| Crystal | Symmetry | Theory | Energy relative to the composition-weighted average of In6PAs5 and Al6PAs5 in their Pm forms [meV/atom] |
|---|---|---|---|
| monoclinic AlAs5In5P | Pm, no. 6 | PBEsol | 11.19 |